Simulation summary

Calculations on a free-standing (100) film of 6 cation layers cut from polar orthorhombic (Pca21) ZrO2 (polar axis c, 1×2 cell, bare, doped with 2 N for O and 1 O vacancy per 51 Å² cell, dopants in the second cation layer) with PBEsol on r2SCAN+rVV10 geometries (remark: the same calculation in r2SCAN+rVV10 missed its lab check; the doped film is only metastable; the doped film is only metastable with the dopants in the middle) yield a seg. energy w.r.t. film centre (negative = favourable) of -0.234 eV per N.
Calculations on a Pca2_1 Hf0.5Zr0.5O2 (001) slab in vacuum (6 cation layers) (polar axis c, Hf and Zr in alternate planes, 1×2 cell, with 2 × (OH⁻ added on the positive face and H⁺ added on the negative face), doped with 2 N for O and 1 O vacancy per 53 Å² cell, dopants in the outermost cation layer at the polarization's negative face) with one-shot HSE06 on r2SCAN+rVV10 orbitals and geometries (remark: the same calculation in r2SCAN+rVV10 missed its lab check; includes a lasting rearrangement of the host; includes the doped film's leaving its phase with the dopants in the middle) yield a seg. energy w.r.t. film centre (negative = favourable) of -0.535 eV per N.